The (110) surface of PbClBr in Pnma (7.8 Å film) was studied in PBEsol, where its electron affinity equals 3.43 eV.
Within mTASK, the (100) surface of Al2BP3 in Imm2 (3.6 Å film) is found to have an electron affinity of 3.19 eV.
Within HSE06, CsCaInBr6(11-20) in P312, trigonal (10.8 Å thick film) is found to have an electron affinity of 3.79 eV.
Within r2SCAN, a neutral chlorine monovacancy in a sheet of CuC4N2H4Cl2 (26 atoms per supercell) (remark: doubtful) is found to have an electron affinity of 3.75 eV.
Within HISS, ordered Cd0.25Zn0.75S(11-20) in R3m, rhombohedral (7.7 Å thick film) is found to have an electron affinity of 3.35 eV.
The (11-20) surface of LiAuH2 in R-3m (7.8 Å film) was studied in rev-vdW-DF2, where its electron affinity equals 3.97 eV.
Within r2SCAN, HfSn2GeO8(001) in Immm, orthorhombic (10.0 Å thick film) is found to have an electron affinity of 5.72 eV.
MgCu2SiSe3Te(010) in Cm, monoclinic (16.3 Å thick film) was studied in r2SCAN+SOC, where its electron affinity equals 3.85 eV.
ordered InAs0.2Sb0.8(010) in Imm2, orthorhombic (11.4 Å thick film) was studied in r2SCAN, where its electron affinity equals 4.03 eV.
Within LDA, an ultrathin sheet of Sc2BiSbTe6 (remark: doubtful) is found to have an electron affinity of 4.87 eV.
Within r2SCAN+D3(BJ), the (11-20) surface of MgZn2O3 in P-3m1 (4.5 Å film) is found to have an electron affinity of 4.35 eV.
Within r2SCAN+rVV10, the (001) surface of BaAu2SiSe4 in I222 (4.1 Å film) is found to have an electron affinity of 3.26 eV.
gallium orthoniobate(110) in I41md, tetragonal (9.3 Å thick film) was studied in vdW-DF3-opt2, where its electron affinity equals 5.53 eV.
Within PBEsol, ordered MgSe0.8Te0.2(100) in I-4m2, tetragonal (4.3 Å thick film) is found to have an electron affinity of 3.34 eV.
Within HISS, the (010) surface of Pb5S3Te2 in R-3m (6.5 Å film) is found to have an electron affinity of 4.32 eV.
Within r2SCAN+rVV10, BaOsF6(11-20) in R-3m, rhombohedral (7.5 Å thick film) is found to have an electron affinity of 4.81 eV.
A sheet of CoBr2 in P-3m1 (2 layers) was studied in HSE12, where its electron affinity equals 3.50 eV.
Within HSE06, an ultrathin sheet of palladium(II) selenite in C2/m, monoclinic (3-layer stack) is found to have an electron affinity of 3.98 eV.
Within HSE06, Mg2Zn3S4Se(010) in Cm, monoclinic (3.9 Å thick film) is found to have an electron affinity of 2.87 eV.
Within PBEsol, SrSn2Te3(010) in C2/m, monoclinic (13.7 Å thick film) is found to have an electron affinity of 4.73 eV.
ordered Ge0.25Si0.75(110) in I-42d, tetragonal (3.9 Å layer with hydrogen surface passivation) was studied in LAK, where its electron affinity equals 2.60 eV.
Hg4ZnSe2Te3(100) in Imm2, orthorhombic (6.6 Å thick film) was studied in HSE06, where its electron affinity equals 4.09 eV.
Within HSEsol, the (100) surface of PdTl2Br2Cl4 in I4/mmm (13.9 Å film) is found to have an electron affinity of 6.07 eV.
Within PBEsol, the (100) surface of CaInO2Cl in C2/m (16.2 Å film) is found to have an electron affinity of 4.35 eV.